DFT results

crystal	symmetry	case	method	remark	result
monoclinic LiSSb	P21/m	Se atom occupying a S lattice site, 1/8 substitution	HSE06	-	computed gap between filled and empty levels 0.023 eV
orthorhombic Cd5Se2Te3	Imm2	neutral Te monovacancy (site 2 of 2), pure-element reservoirs, 30-atom supercell	PBEsol	-	formation energy 2.45 eV
trigonal GeSb4Se4	P-3m1	Al atom occupying a Ge lattice site, 25% Al-doped	r2SCAN+rVV10	doubtful: the k-mesh, or the interpolation on it, may be too coarse	lattice constant a 4.079 Å; lattice constant c 16.82 Å; mean distance from the doped site to its 6 nearest neighbours 2.675 Å; change in volume per atom -0.697 %
Rh5CoAl4	P4/mmm	-	PBEsol	-	lowest optical phonon at the zone centre (negative if imaginary) 78.33 cm⁻¹
trigonal MoNNb	P3m1	-	MS0	doubtful: it includes the strain energy of another functional's geometry	formation energy -0.39 eV/atom
CsVSe2	C2/c	(001) surface, 10.6 Å film	PBEsol	-	magnetic moment 0.37 μB/atom
WMo2Cr	F-43m	(110) surface, 6.5 Å film	PBEsol	doubtful	magnetic moment 0.18 μB/atom
orthorhombic Ba2GaSe	Cmcm	-	PET-OMAD-S (machine-learned potential)	without LO-TO splitting	highest zone-center phonon 162 cm-1
trigonal S3Sn2Te	P3m1	neutral native Sn interstitial, supercell of 24 atoms	PBEsol	-	density of states within about 0.4 eV of the Fermi level 0.342 states/eV per atom
tetragonal Be2SSe4Zn3	I-4m2	As atom occupying a S lattice site, 1/5 substitution	PBEsol	doubtful: the moment doesn't fit the electron count, so bands are partly filled on this k-mesh	net spin moment of the cell 0.894 μB; largest spin moment on one atom 0.217 μB
tetragonal Al5Ir4Ti	P4/mmm	(110) surface, 8.3 Å slab	HSE06	-	computed band gap 0.00 eV
β-Ag2CdI4	I-42m	(101) surface, 22.7 Å slab	PET-MAD-S 1.6 (machine-learned potential)	-	surface energy 0.11 J/m2